At the r²SCAN+rVV10 level, the reaction O-Si(OMe)3* + H2O → O-Si(OH)(OMe)2* + MeOH (co-reactant's ligand exchange; following O-H* + Si(OMe)4 → O-Si(OMe)3* + MeOH; the grafted Si is bonded to one O of the surface) on α-cristobalite SiO$_{2}$(101) with a single-silanol surface concentration of 4.9 × 10¹⁴ cm⁻² (slab area 1.63 nm² per cell) shows a final length of the Si-O bond formed in the reaction of 1.63 angstrom and a final length of the H-O bond formed in the reaction of 0.97 angstrom.